Simulation summary

Cu₃AsSe₄ (I4̄2m), +0.8% [001] uniaxial strain | PET-OMAD-S (machine-learned potential) | lowest zone-centre optic mode frequency (negative when imaginary) 59.64 cm-1